Simulation summary

Q: What does MACE-MPA-0 (machine-learned potential) give for a neutral O vacancy (site 3 of 4) in ZrSi3O8 (space group P3) (36-atom cell, from the pure elements)?
A: The E$_{f}$ is 5.57 eV.

Q: What does PBE give for PdBi (space group P6$_{3}$/mmc, hexagonal)?
A: The formation energy is -0.30 eV/atom.

Q: What does WC give for a (10-10)-oriented surface of NbTaN$_{2}$ (space group P-3m1, trigonal) (10.0 Å thin film)?
A: The density of states N(E) averaged over approximately E$_{F}$ ± 0.2 eV is 0.406 states/eV per atom.

Q: What does LDA give for a (001)-oriented surface of cadmium chloride (space group Pnnm, orthorhombic) (9.7 Å thin film)?
A: The IP is 7.55 eV.